Calculated properties

* monoclinic (P21/c) Hf0.5Zr0.5O2 with Zn on 3.12% of the cation sites and compensating vacancies on 1.56% of the O sites, clamped to the polar phase's (001) plane at +2% biaxial strain, in its own lowest orientation, one quasi-random Zr16Hf15ZnO63 cell: HSE06 on r2SCAN+rVV10 geometries (remark: not checked against measurements) energy relative to the polar Pca21 film -94.4 meV per formula unit